Calculations on Ti on Al's site next to interstitial H in wurtzite AlN (space group P63mc) (charge -1, spin 1/2, about Cs symmetry, nucleus: Al with 4 N at 1.86 to 1.90 Å, 3.13 Å from the atom with the most spin) with HSE06 (remark: the isotropic part lacks core polarization) yield an isotropic ²⁷Al hyperfine coupling a of 17.9 MHz and an axial ²⁷Al hyperfine coupling b (A∥ = a + 2b) of 0.69 MHz.